Compound  Symmetry  System  Method  Remark  Result
interstitial O near the interface of orthorhombic HfO2(100) on amorphous SiO2  -  1.2 Å into the amorphous SiO2 from interface 1, bonded to 2 O at charge +2, bonded to 1 Hf + 1 Si at charge -2  HSE06  one site in one model; the defect moves or rebonds away from this site; its depth differs with its charge; this method missed its lab check  isotropic hyperfine coupling constant A_iso of the 17O nucleus with the most spin density, charge state +1 -53.8 MHz
reaction of the OH⁻ anion with SiF3–OSiH3 (model compound for SiO2) that cleaves the Si–O linkage in water  -  4 additional explicit H₂O, etchant at 1 mol L⁻¹, associative reaction path  ωB97M-V/SMD//B3LYP-D4  this method missed its lab check  gas-phase electronic term ΔE‡_gas of the Gibbs energy of activation at 25 °C 100.2 kJ mol⁻¹; contribution of implicit solvation to the free energy of activation at 25 °C -41.6 kJ mol⁻¹; zero-point correction to the Gibbs free energy barrier at 25 °C -1.5 kJ mol⁻¹; thermal enthalpy term ΔH‡_therm of the Gibbs energy of activation at 25 °C -6.3 kJ mol⁻¹; activation entropy term −TΔS‡ at 25 °C 15.0 kJ mol⁻¹
sub-surface interstitial F below Co(0001) in its ferromagnetic state  -  2.1 F atoms/nm², lowest-energy site 2.15–4.3 Å below the surface  r2SCAN+rVV10 on rescaled rev-vdW-DF2 geometries  the same calculation in rev-vdW-DF2 missed its lab check on pure metals  energy change on inserting one F atom into the solid from gaseous HF with evolution of ½ H2 gas (negative if energy is released) 3.45 eV; energy relative to adsorbed F 4.37 eV
TiAl (titanium monoaluminide)  P4/mmm  interstitial Cl atom (Cl_i), ground-state configuration, 1 Al and 4 Ti around Cl, matrix Al forced out of lattice positions, Cl supplied by HCl with loss of H2  RPBE on rescaled r2SCAN geometries  not checked against measurements; run without spin, though r2SCAN would give the crystal moments  solution energy without ZPE correction 3.21 eV; energy of dissolution (r2SCAN ZPVE included) 3.23 eV
bare InP(110)  -  reaction MeOH → OMe* + H* (dissociative adsorption), 1.47 nm² cell  transition-state theory on HSE06-D3(BJ)//r2SCAN+rVV10  r2SCAN+rVV10 missed its lab check on barriers  base-10 logarithm of the per-site rate (s⁻¹, per free site) of barrier crossing from the gas at 1 Torr and 200 °C -3.2; base-10 logarithm of the per-site rate (s⁻¹, per free site) of barrier crossing from the gas at 1 Torr and 300 °C -2.3; base-10 logarithm of the per-site rate (s⁻¹, per free site) of barrier crossing from the gas at 1 Torr and 400 °C -1.6; log10 of the rate constant in s⁻¹ from the adsorbed state at 100 °C -6.1; log10 of the rate constant in s⁻¹ from the adsorbed state at 200 °C -2.1; log10 of the rate constant in s⁻¹ from the adsorbed state at 300 °C 0.5
amorphous ternary oxide containing indium and zinc in a mole ratio of 5 to 1  -  O atom (of those within 4 Å) whose 1s level changes most at an O vacancy (charge 0)  LAK with a full core hole on r2SCAN geometries  such values missed their lab check; a learned potential made the glass; most sites may ionize in a larger cell; some sites aren't minima in HSE06; some sites include a lasting rearrangement of the glass  average shift in the center of gravity of the O K-edge absorption relative to the same atom without the defect (8 sites with 3 In and 1 Zn nearest neighbors) -0.02 eV; mean O K-edge center-of-mass shift with respect to the defect-free structure at the same site, 4 sites bonded to 4 In -0.31 eV
clean alpha-Al2O3 (0001)  -  reaction AlMe2* → AlMe* + Me* (further dissociation; following AlMe3 → AlMe2* + Me*; the grafted Al is bonded to three O of the surface), 1.37 nm² supercell  ωB97M-V//r2SCAN+rVV10  not checked against measurements; other bonds change too  energy of reaction -0.39 eV
first intermediate in the aqueous cleavage of the Si-O bond of Si(OH)3-OB(OH)2 (a cluster model of borosilicate glass) by HF with HCl  -  3 further explicit waters, etchant at 1 mol/L, its parts already together, associative path; at this point: adduct  B3LYP-D4/C-PCM  -  d(Si–O) for the bond to the leaving group 1.716 Å; Si–F bond distance (new bond) 1.724 Å; entering group–reaction centre–leaving group bond angle 176 degrees
gaseous MnCp(CO)(PF3)  -  name: carbonyl(cyclopentadienyl)(trifluorophosphine)manganese  B2GP-PLYP-D3(BJ)//ωB97X-D3(BJ)  a ground state's spin is unsure; spin-contaminated  relative electronic energy of the singlet (triplet = 0) -0.20 eV
hexagonal lanthanum sesquioxide  P-3m1  Bi substituting for La (Bi_La), charge +2, on the O site with 4 La at 2.37 to 2.45 Å, atom: O with 1 Bi at 2.21 Å and 5 La at 2.65 to 3.25 Å, 2.2 Å from the defect  r2SCAN  -  O Bader charge q (ground state) -1.29 e; change in O Bader charge relative to the perfect crystal 0.15 e
solid FeCl2  C2/m  etch reaction FeCl2(s) + HI(g) → FeClI(g) + HCl(g)  r2SCAN+rVV10  -  overall reaction energy per atom removed 2.06 eV
product complex for the gas-phase protonolysis reaction Rh(CH2CHCH2)(CO)2 + HBr → RhBr(CO)2 + CH3CHCH2  -  multiplicity = 1  ωB97M-V//ωB97X-D3(BJ)  not checked against measurements  relative enthalpy at 298 K (vs. separated reactants) -108.9 kJ mol⁻¹
N_i near the a-HfO2/a-InGaZn4O7 interface  -  0.6 Å into the amorphous HfO2 from interface 2, bonded to 3 O at charge +5, bonded to 1 Hf + 1 In + 1 O + 1 Zn at charge -1  HSE06  one site in one model; this method missed its lab check  isotropic hyperfine coupling constant A_iso of the 17O nucleus with the most spin density, charge state 0 -42.4 MHz
RuF5 on the (0001) surface of ruthenium precovered with 9.8 oxygen atoms per nm²  -  supercell area of 1.02 nm²  optB88-vdW//rev-vdW-DF2  the same calculation in rev-vdW-DF2 missed its lab check on clean surfaces  adsorption energy E_ads (negative = bound) -2.29 eV
Ga at the Σ13 (431)[-111] symmetric tilt grain boundary in bcc Mo  -  substituting for Mo 3.5 Å from the boundary plane, one solute atom per 1.01 nm²  r2SCAN  this method missed its lab check  segregation energy from substitutional solution in bulk molybdenum (negative when the solute is bound) 0.21 eV
GaN (gallium mononitride)  -  S substituting for N adjacent to Mn substituting for Ga (S_N–Mn_Ga), charge 0, spin 5/2, about Cs symmetry, nucleus: Ga with 4 N at 1.91 to 1.96 Å, 3.02 Å from the atom with the most spin, mean of 2 alike  HSE06  -  ⁶⁹Ga nuclear quadrupole coupling eQV_zz/h -8.56 MHz; quadrupolar asymmetry parameter η_Q 0.35; Voronoi atomic spin population ρ 0.010 electrons; s-orbital spin population in the atom's PAW sphere 0.002 electrons; spin-up minus spin-down p occupation in the atom's PAW sphere 0.003 electrons; d contribution to the site's PAW-sphere spin magnetisation 0.003 electrons
a bilayer of BiTeI (Te-Bi-I from the bottom) in AbC AbC stacking  -  sites lettered from the bottom, anions in capitals  HSE06-D3(BJ) on r2SCAN+rVV10 geometries  not checked against measurements  electrostatic potential difference (vacuum above minus vacuum below) -920.5 mV
two-dimensional ZrOF2 monolayer with the NbOI2-type lattice  -  optimized from a polar starting geometry  r2SCAN  the same calculation in r2SCAN+rVV10 missed its lab check; it has no polar well  polar displacement of the metal sublattice along the M–O chain axis 0.000 Å
N on O's site near the interface of amorphous Al2O3 on amorphous InGaZn4O7  -  0.3 Å into the amorphous Al2O3 from interface 1, at a site bonded to 1 Al + 1 Ga + 2 Zn  HSE06  one site in one model  spin-only total magnetic moment of the supercell, charge state +2 1 Bohr magnetons; N–O bond length, the shortest bond of the N atom, in charge state +2 1.362 Å; intrinsic atomic orbital charge, N atom, q = +2 -0.31 e; largest atomic Hirshfeld spin population, on N, charge state +2 0.64 Bohr magnetons
Al(CH3)2F(a) → Al(CH3)F(a) + CH3(a) at the Al-terminated Ni2Al3(10-11) surface  -  -  rev-vdW-DF2  this method missed its lab check  activation energy from the adsorbed reactant 0.23 eV; transition-state level on the energy profile, with the gas-phase reactant as zero -1.47 eV
cubic boron monophosphide  -  interstitial Ni atom (Ni_i), electrically neutral  PBEsol (partly with r2SCAN force constants) + T-matrix  not checked against measurements  lowest resonant phonon-scattering frequency, sharp or broad, from the scattering phase shifts 3.0 THz
amorphous ternary oxide containing gallium and zinc in a mole ratio of 2 to 1  -  Ga atom (with a share of the trapped electrons; neighbours O at 1.90, 1.92 and 1.97 Å; nearest metal Ga at 2.52 Å; 4.04 Å from the defect) at interstitial H (charge -1; as a hydroxyl; nearest metals Zn at 2.3 Å, Ga at 2.5 Å, Ga at 3.1 Å, Zn at 3.4 Å and Ga at 3.4 Å)  r2SCAN ΔSCF  not checked against measurements; a learned potential made the glass; metals trap two of the electrons; without the cell's charged background, about 0.2 eV higher per unit of positive charge  Ga 2p core-level shift (CLS) from the mean Ga binding energy in the pristine film -0.48 eV
initially bare Rh(100), after adsorbing 20.9 F per nm²  -  removal of one surface atom as RhF3(g), 1.15 nm² cell  RPBE//r2SCAN+rVV10  not checked against measurements; a rebuilt layer, which a real surface needn't reach; an upper bound; its electronic state is in doubt; r2SCAN+rVV10's magnetism here may be an artefact  ΔE_removal at the most favorable site found, with any ligands drawn from the surface 1.99 eV
O added to a regular As-As bond near the interface of Al2O3 on the As-terminated (001) face of GaAs  -  1.0 Å beneath the top (001) surface of GaAs, As-terminated, in contact with Al2O3, interface 1  r2SCAN  one site in one model; the passivant doesn't stay bonded at the defect; the defect moves or rebonds away from this site; includes a wider rearrangement of the stack; the same calculation in HSE06 missed its lab check  Fermi level position above the GaAs VBM where the stable charge state changes between 0 and -2 0.40 eV